DFT results

formula & space group & system & functional & result \\
\hline
Pt2AuCu & P63/mmc & (11-20) surface, 6.9 Å film & HSEsol & calculated energy gap 0.00 eV \\
CrSb$_{3}$S$_{8}$ & R$\bar{3}$m & - & r²SCAN & electronic density of states near the Fermi level (within about 0.4 eV) 0.289 states/eV per atom; spin polarization near the Fermi level -9.19 %; max. atomic spin moment m$_{s}$ 2.586 μB \\